Computed values

Crystal; Space group; Functional; Remark; Result
NdThTaSiO8; C2, No. 5; HSE; 4f levels left out; calculated minimum direct energy gap 5.87 eV
Sn2Ge2Te2SeS; Pmc21; optB86b-vdW; -; formation energy per atom -0.3 eV per atom